Calculated properties

Pd1 Pt3 S8 (space group R-3m) was studied in PET-MAD-S 1.6+D3(BJ) (machine-learned potential), where its bulk elastic modulus equals 59 GPa.
Sc2Ru3Al (space group Cmmm) was studied in PET-MAD-S 1.6 (machine-learned potential), where its bulk elastic modulus equals 153 GPa.